DFT results

A pair made of interstitial O and a Sn-on-In substitution in c-In2O3 (charge 0, spin 1/2, on the In site with 6 O at a mean 2.19 Å, about C1 symmetry, nucleus: In with 6 O at 2.12 to 2.28 Å, 2.53 Å from the atom with the most spin) was studied in HSE06 hybrid DFT (remark: this charge is never the stable one), where its quadrupole coupling eQVzz/h of ¹¹⁵In equals 165 MHz, its field-gradient asymmetry η equals 0.84, its net spin on the atom (in its Voronoi cell) equals 0.003 electrons, its net s spin on the atom (in its PAW sphere) equals -0.004 electrons, its net p spin on the atom (in its PAW sphere) equals -0.001 electrons and its net d spin on the atom (in its PAW sphere) equals 0.004 electrons.